Computed values

Calculations on YCuMgSe₃ [#11] with r²SCAN + spin-orbit coupling (remark: The undoped crystal's own electrons and holes change the coefficient by 10 μV/K or more up to 10¹⁸ per cm³ at 900 K, and the second set's often at heavier doping and lower temperature too. Those values hang on the gap, and on giving electrons and holes the same relaxation time. r2SCAN usually makes a gap too narrow. HSE06 gives these bands a gap of 1.54 eV) yield an intrinsic electron or hole concentration at 600 K of 6.6e+15 cm^-3 and an intrinsic electron or hole concentration at 900 K of 2.8e+17 cm^-3.
Calculations on ruarsite (RuAsS) with r²SCAN yield an ε_inf of 17.8, a vibrational part of the static dielectric constant of 6.98, a refr. index of 4.22, an optical birefringence of 0.166, a normal-incidence reflectance below the band gap of 0.381 and a high-frequency polarizability α∞ of 9.87 Å³ per formula unit.
With r²SCAN + spin-orbit coupling, we obtain for free carriers (electrons) in KLiYF₅ [#14] a peak relaxation-time-normalized power factor at room temperature of 3.3 ×10¹⁰ W/(m K² s), a peak relaxation-time-normalized power factor at 600 K of 9.4 ×10¹⁰ W/(m K² s) and a peak relaxation-time-normalized power factor at 900 K of 15 ×10¹⁰ W/(m K² s).
Calculations on Zn₂PdO₄ [#74] with r²SCAN yield an ε_inf of 6.37, a vibrational part of the static dielectric constant of 5.73, a refr. index of 2.52, an optical birefringence of 0.375, a normal-incidence reflectance below the band gap of 0.187 and a high-frequency polarizability α∞ of 11.8 Å³ per formula unit.
With r²SCAN, we obtain for magnesiotaaffeite-2N'2S (Mg₃BeAl₈O₁₆) (calculated at 600 K) a median free path of the heat carriers of 33 nm, a median group velocity of heat-carrying phonons of 5.4 km s⁻¹ and a median lifetime of heat-carrying phonons of 4.5 ps.
Calculations on positive charge carriers (holes) in La₂(CN₂)NCl [#65] with HSE06 + spin-orbit coupling yield a peak relaxation-time-normalized power factor at room temperature of 7.5 ×10¹⁰ W/(m K² s), a peak relaxation-time-normalized power factor at 600 K of 15 ×10¹⁰ W/(m K² s) and a peak relaxation-time-normalized power factor at 900 K of 19 ×10¹⁰ W/(m K² s).
With r²SCAN+rVV10, we obtain for MgSb₂Te₄ [#166] (calculated at 300 K) a κ_lat (a axis) of 2.0 W/(m·K), a lattice thermal conductivity along the b axis of 2.0 W/(m·K) and a phonon thermal conductivity parallel to c of 0.69 W/(m·K).
With HSE06 + spin-orbit coupling, we obtain for free carriers (electrons) in AgScSnS₄ [#74] a Seebeck coefficient α for a doping density of 1e+18/cm³ at 600 K of -401 μV/K, a Seebeck coefficient α for a doping density of 1e+19/cm³ at 600 K of -213 μV/K and a Seebeck coefficient α for a doping density of 1e+20/cm³ at 600 K of -78 μV/K.